DFT results

According to r²SCAN, a Ga atom (bonded to 4 O; 3.11 Å from the defect) at an O vacancy holding one H (charge +1; as H on metal; the missing O was bonded to 1 In and 2 Zn; nearest metals Zn at 1.8 Å, In at 2.2 Å, Zn at 2.3 Å, In at 2.8 Å and Ga at 3.1 Å) in amorphous InGaZnO4 (cooled at 270 K/ps) (remark: such values missed their lab check; a learned potential made the glass; includes a lasting rearrangement of the glass) has a ⁷¹Ga NMR quadrupolar coupling parameter C_Q of -20.1 MHz and an asymmetry ηQ of the quadrupole coupling tensor of 0.33.